Co<sub>2</sub>RuTa (P4/mmm, #123); DFT-r2SCAN; volume 12.7 Å³ per atom